Calculated properties

1. Cs₆OTe₂ (No. 225): N12 static k value 12.7
2. AlGa₂BP₄ (No. 38), [010] axis strained uniaxially by -1.5%: DFT-r2SCAN (remark: doubtful) static k value 10.9